Calculations on a (11-20) thin film of RuCo2PtAl4 intermetallic (about 8 Å thick ({110} on the underlying cubic axes), with Si for the outermost Al) with GAM yield a net magnetic moment μ of 0.1 μ_B/atom.
With LDA, we obtain for the (11-20) surface of PdNi6 intermetallic in No. 166 (6.3 Å film) a net magnetic moment μ of 0.6 μ_B/atom.
Calculations on Co3GaAlIn2 in C2/m with r2SCAN yield a net magnetic moment μ of 0.2 μ_B/atom.
Calculations on Co5Al3 in Cmmm with LDA yield a net magnetic moment μ of 0.4 μ_B/atom.
Calculations on the (10-10) surface of AuCrTe2 (gold chromium telluride) in No. 166 (4.6 Å film) with HSE06 yield a net magnetic moment μ of 0.8 μ_B/atom.
Calculations on the (110) surface of Fe5Ir intermetallic in No. 123 (7.9 Å film) with r2SCAN+rVV10 yield a net magnetic moment μ of 2.5 μ_B/atom.
With BEEF-vdW, we obtain for a (10-10) thin film of RbVBr3 (rubidium vanadium bromide) (about 13 Å thick) a net magnetic moment μ of 0.6 μ_B/atom.
With mBEEF, we obtain for NpO2F2 in R-3m a net magnetic moment μ of 0.2 μ_B/atom.
With mBEEF, we obtain for an atomically thin sheet of MnAlTe4 (manganese aluminum telluride) in No. 10 (2 layers) a net magnetic moment μ of 0.5 μ_B/atom.
With HSE06, we obtain for the (110) surface of Ru2CoCuAl4 intermetallic in No. 99 (6.3 Å film) a net magnetic moment μ of 0.1 μ_B/atom.
With PBEsol, we obtain for the (100) surface of CoGaGe (cobalt gallium germanide) in No. 129 (5.9 Å film) (remark: doubtful) a net magnetic moment μ of 0.1 μ_B/atom.
With r2SCAN, we obtain for the (111) surface of Co3Ni intermetallic in No. 221 (8.0 Å film) a net magnetic moment μ of 1.6 μ_B/atom.
Calculations on the (100) surface of Pd7Ni5 intermetallic in No. 12 (16.3 Å film) with r2SCAN yield a net magnetic moment μ of 0.6 μ_B/atom.
Calculations on ThCr2Si2-type HoFe2Si2 with r2SCAN (remark: doubtful: it relaxed to a cell whose proportions differ from the given one's by over 8%) yield a net magnetic moment μ of 1.8 μ_B/atom.
With HSE06, we obtain for Ba2SrRuO5 (barium strontium ruthenium oxide) in No. 71 a net magnetic moment μ of 0.0 μ_B/atom.
With WC, we obtain for the (001) surface of NaCl-type GdBi (15.7 Å film) a net magnetic moment μ of 3.5 μ_B/atom.